Computed values

formula & symmetry & theory & calculated band gap [eV] \\
\hline
Pb2RuNbO6 & P4/mmm & PW91 & 0.0 \\
Mn4Ni3Pd & Im-3m & DFT (PBE) & 0.0 \\